## SrO (P63/mmc)
DFT-PBEsol results
calculated electronic band gap: 2.99 eV
observed: SrO (Fm-3m): band gap = 5.77 eV

## tetragonal PtPdSi₄ (P4/mmm), at 5 GPa
HISS results
calculated electronic band gap: 0.00 eV

## Li2TlPO4 (I-42m)
TPSSh results
calculated electronic band gap: 4.22 eV

## tetragonal MgLa₂SiO₆ (I4/m)
r²SCAN+D3(BJ)-ATM results
calculated electronic band gap: 4.00 eV

## half-Heusler YPdSb (F4̄3m)
M06 results
calculated electronic band gap: 1.06 eV

## Hf2IrCu (Fm-3m)
PBEsol+SOC results
calculated electronic band gap: 0.00 eV

## tetragonal MoNiAl₂ (P4/mmm)
DFT-r2SCAN results
calculated electronic band gap: 0.00 eV

## orthorhombic Sc₃SnTe₂ (Immm)
DFT-PBEsol results
calculated electronic band gap: 0.00 eV